Simulation summary

* Hf2Co2In(100) surface [P4/mbm], 3.5 Å slab: r2SCAN+rVV10 density of states within about 0.2 eV of the Fermi level 0.805 states/eV per atom
* LaYS3 [P21/m], (010) surface, 11.9 Å film: HSE electron affinity 3.50 eV
* ZnGeO3(100) surface [Pnma], 10.1 Å slab: GGA-PBEsol electron affinity 5.18 eV
* CuMoO4-III [P-1]: v2-sregTM (remark: not the ground state) largest spin moment on one atom 0.647 μB
* scheelite ScVO4(101) surface, 8.8 Å slab: HSE electron affinity 3.09 eV
* ScCu3Ag2 [R3m]: GGA-PBEsol formation energy -0.16 eV per atom
* Si3C [P-3m1], neutral vacant silicon site (VSi) (next to 4 Si), 32-atom supercell, Si-rich conditions: r2SCAN-L (remark: doubtful) formation energy 0.83 eV
* Y3Cu9ZnGa5 [C2/c], far pair: PET-OMat-S (machine-learned potential) interaction energy of the pair (negative for attraction) -0.013 eV
* BaCuZnAl [R3m], silicon-on-aluminum substitution (SiAl), substitution level 1/8: r2SCAN+SOC density of states within about 0.4 eV of the Fermi level 0.523 states/eV per atom
* ZrNbO4 [C2/m]: HSEsol+SOC computed widest gap near the Fermi level 2.807 eV
* KCrS2(11-20) surface [P-3m1], 3.6 Å slab: r²SCAN surface energy 0.50 J/m²
* V5Al2 [C2/m]: HSE (remark: doubtful: it includes the strain energy of another functional's geometry) formation energy -0.23 eV per atom
* HgZn4STe4(11-20) surface [R3m], 6.4 Å slab: r²SCAN surface energy 0.24 J/m²
* MgHgZn2S4 [R3m]: HSE volume 22.1 Å³ per atom
* Nb11W5 [Pm-3m], neutral W vacancy (site 2 of 3), 32-atom cell: r2SCAN+SOC density of states within about 0.4 eV of the Fermi level 1.020 states/eV per atom
* Cs4Fe2O5 [C2/c]: r²SCAN (remark: not the ground state) computed widest gap near the Fermi level 1.139 eV, computed gap between filled and empty levels 1.139 eV
* WCo3(100) surface [I4/mmm], 3.6 Å slab: HSE net magnetic moment 1.08 μB per atom
* In2Ga2PAs3 [Pm], Si substituting for As (site 6 of 6), 1 in 12: GGA-PBEsol (remark: doubtful) substitution energy 1.27 eV
* BaSrAgCuO4 [Pmmm]: LDA+U density of states within about 0.4 eV of the Fermi level 0.205 states/eV per atom
* MgScCo4B4 [P4/mmm], neutral Co-on-B antisite (site 2 of 2), 40-atom cell: r²SCAN mean outward shift of the defect site's first shell of neighbours 0.079 Å, largest shift of a host atom 0.179 Å
* Zr4NbC4, (001) film, thickness ≈ 9 Å, indices referred to the ordered cell, Ge substituted for the outermost C: HSE (remark: doubtful: this k-mesh is coarse for a metal) work function 4.46 eV
* CoGa2Al6(10-10) surface [P-62m], 11.8 Å slab: LDA (remark: doubtful: it includes the strain energy of another functional's geometry) surface energy 1.12 J/m²
* Ag2Al(100) surface [P4/nmm], 5.7 Å slab: r²SCAN surface energy 0.90 J/m²
* Y2InP [R-3m], neutral vacant phosphorus site (VP), supercell size: 28 atoms, reference: pure elements: r²SCAN formation energy 4.18 eV